formula  symmetry  system  theory  remark  result
B2 C1 Rh2 Y1  Fmmm, no. 69  -  WC  -  D(E) averaged from about 0.4 eV below to about 0.4 eV above EF 0.375 states/eV per atom
Al2 C1 N1 O1 Sc1  R-3m, no. 166  [11-20] axis strained uniaxially by +3%  r²SCAN  -  unit-cell edge length a 3.237 Å; lattice constant c 44.03 Å; theoretical density 3.455 g cm⁻³; average nearest-neighbor distance ⟨dNN⟩ 1.962 Å; shortest center-to-vertex distance in the O coordination polyhedron 1.848 Å; maximum first-shell bond length around oxygen 1.848 Å
LiSeSbS  Pm  -  r²SCAN  -  lowest zone-centre optic mode frequency (negative when imaginary) 80.10 cm-1
Pt3Pd intermetallic  Cmmm, no. 65  at the lattice parameters of Pt3Cu  PBEsol  -  calculated bandgap 0.00 eV
NiCuZnAl intermetallic  Cmm2, no. 35  -  PBEsol+DMFT  -  largest local d moment surviving at long times in the paramagnet 0.044 Bohr magnetons; largest instantaneous d-electron local moment 0.896 Bohr magnetons; quasiparticle mass enhancement 1.104
NbRu4Mo intermetallic  P-6m2, no. 187  at the lattice parameters of NbW4Mo  LDA+SOC  doubtful: the average over energy may be far from the value at the Fermi level itself, and can even change the other way  D(E) averaged from about 0.2 eV below to about 0.2 eV above EF 0.602 states/eV per atom
GaAlAsN  Pmc21  -  r²SCAN  -  atomic volume 15.9 Å³/atom
InGaGe2O7  Imma  -  PBEsol  doubtful  hole eff. mass (directional harmonic avg.) 1.673 m₀
Bi1 In2 P1  I-42d, no. 122  -  HSE06  -  formation energy from the elements -0.16 eV atom⁻¹
Br3 Fr2 I2 Li3  C2/m, no. 12  -  SOGGA  -  atomic volume 33.3 Å³/atom
Al2 Mg2 Se1 Te4  P-3m1, no. 164  [1-100] axis strained uniaxially by -1%  PET-OMAD-S+D3(BJ) (machine-learned potential)  without LO-TO splitting  highest phonon wavenumber at q = 0 (without LO–TO splitting) 418 cm-1
Bi4P2Se3S  Cm  -  PET-OMAD-S (machine-learned potential)  -  atomic volume 25.4 Å³/atom
C3 Ca3 Se1  P-6m2, no. 187  -2.25% axial strain along [0001] at fixed cross-section  SG4  without LO-TO splitting  highest phonon wavenumber at q = 0 (without LO–TO splitting) 1738 cm-1
As3 Be1 Cd1 Sb1 Sn2  Cm, no. 8  -  MS1  doubtful: it includes the strain energy of another functional's geometry  formation energy from the elements -0.12 eV atom⁻¹
AgNaSn2F6  R3  -  r²SCAN  -  electron effective mass 0.75 m₀
La3CaAu  Pm-3m  on the lattice of Sr3CaAu  HSE06  -  D(E) averaged from about 0.2 eV below to about 0.2 eV above EF 2.441 states/eV per atom